Calculated properties

- Na4MgBr6 (space group Cc): r2SCAN+rVV10 field gradient Vzz (Mg) -1.22 ×10²¹ V/m², field gradient's asymmetry (Mg) 0.55, quadrupole coupling size (Mg) 5.86 MHz, highest NQR line (Mg) 1.67 MHz
- DyAgSe2 (space group P212121): r2SCAN shifted to the HSE06 gap (remark: 4f levels left out) theoretical onset above band gap 0.64 eV, onset of direct absorption at 10 per μm 2.98 eV, direct absorption at 589 nm 0.052 per μm, efficiency of an ideal solar cell 0.5 μm thick by direct absorption 9.8 %
- NaGdPo2 (space group R-3m): r2SCAN+rVV10 theoretical band gap 1.28 eV
- Sc4Rh3Pd (space group P4/mmm): r2SCAN (remark: metallic, and in good metals electrons carry most of the heat) bulk over shear modulus 2.78, longitudinal sound speed 5.35 km/s, transverse sound speed 2.64 km/s, mean sound speed 2.96 km/s, Debye temperature 344 K, minimum lattice thermal conductivity 0.90 W/(m K)
- AgHg2InTe4 (space group I-42m): r2SCAN+rVV10 field gradient Vzz (Te) -18.5 ×10²¹ V/m², field gradient's asymmetry (Te) 0.60
- CsCuNiCl6 (space group C2): r2SCAN+U+rVV10 shifted to the HSE06 gap refractive index at long wavelengths 2.30, electronic permittivity 5.28, refractive index at 589 nm 1.33, birefringence at long wavelengths 0.936, birefringence at 589 nm 0.979, onset of direct absorption at 1 per μm 1.11 eV
- Cr2RuIr5 (space group Amm2): r2SCAN energy of formation -0.19 eV per atom
- NdPt2Ge2 (space group P4/nmm): r2SCAN unscreened plasma energy of free electrons 4.70 eV, least unscreened plasma energy over polarisations 2.82 eV, lowest plasmon 16.18 eV, plasmonic quality −ε1/ε2 at 633 nm 0.37, sunlight absorbed by an opaque piece 42 %, daylight through a 10 nm film 42 %
- RaPr2PdO5 (space group P4/mbm): r2SCAN shifted to the HSE06 gap refractive index at 589 nm (across c) 2.20, refractive index at 589 nm (along c) 2.27
- C18H16N2O4 (space group P-1): r2SCAN+rVV10 distance to the next valence band 0.03 eV
- Mg2AsPO7 (space group Cm): r2SCAN energy above hull 7 meV/atom, cohesive energy 5.09 eV/atom, density 3.59 g/cm³
- Gd3NSe3 (space group Pnma): r2SCAN mean Bader charge (Gd) 1.87 e, mean Bader charge (N) -1.72 e, mean Bader charge (Se) -1.30 e
- LiNbF6 (space group R-3): r2SCAN bulk modulus 12 GPa
- LuOAt (space group P4/nmm): HSE06 theoretical least direct gap 3.68 eV, theoretical band gap with spin-orbit coupling 2.65 eV, theoretical least direct gap with spin-orbit coupling 2.68 eV
- Sc2WC3 (space group Pbam): r2SCAN energy of formation -0.46 eV per atom
- GaTiSe3 (space group P21/m): r2SCAN+rVV10 field gradient Vzz (Ga) 10.2 ×10²¹ V/m², field gradient's asymmetry (Ga) 0.28, quadrupole coupling size (Ga) 42.2 MHz, highest NQR line (Ga) 21.4 MHz, field gradient Vzz (Ti) 1.57 ×10²¹ V/m², field gradient's asymmetry (Ti) 0.91
- Mn3CoAs2 (space group P-4m2): r2SCAN mean Bader charge (Mn) 0.77 e, mean Bader charge (Co) -0.01 e, mean Bader charge (As) -1.16 e
- EuRu2P2 (space group I4/mmm): r2SCAN field gradient Vzz (Eu) -8.65 ×10²¹ V/m², field gradient's asymmetry (Eu) 0.00, quadrupole coupling size (Eu) 189 MHz, highest NQR line (Eu) 56.7 MHz, field gradient Vzz (Ru) 4.56 ×10²¹ V/m², field gradient's asymmetry (Ru) 0.00
- Sr5SnGe2 (space group I4/mcm): r2SCAN colour CIELAB (L*) 74, colour CIELAB (a*) -2, colour CIELAB (b*) -4, colour CIELAB (C*) 5
- Ba3SiO (space group Imma): r2SCAN+rVV10 nearest neighbours (Ba–O) 2.70 Å, nearest neighbours (Ba–Si) 3.26 Å
- Sc2CoPt9 (space group P4/mmm): r2SCAN (remark: metallic, and in good metals electrons carry most of the heat) bulk over shear modulus 2.44, longitudinal sound speed 4.52 km/s, transverse sound speed 2.33 km/s, mean sound speed 2.61 km/s, Debye temperature 312 K, minimum lattice thermal conductivity 0.83 W/(m K)
- Bi4O5Br2 (space group P21): r2SCAN + SOC valence spin splitting 9 meV, conduction spin splitting 36 meV, conduction spin splitting coefficient α 0.47 eV Å
- Li5AlS4 (space group P21/m): r2SCAN shifted to the HSE06 gap refractive index at long wavelengths 2.02, electronic permittivity 4.10, refractive index at 589 nm 2.08, birefringence at long wavelengths 0.030, birefringence at 589 nm 0.036, Abbe number 26
- sodium strontium orthoborate (NaSrBO3) (space group P21/c): r2SCAN mean electron mass 0.57 electron masses